Task: estimate the r2SCAN with HSE06 band edges result for F at the O position (F_O) in γ-BIBO (P2_1/c) (Wyckoff position 4e (0.23, 0.58, 0.94), at the chemical potential limit most favorable to the defect).
Answer: formation energy with the Fermi level at midgap 0.19 eV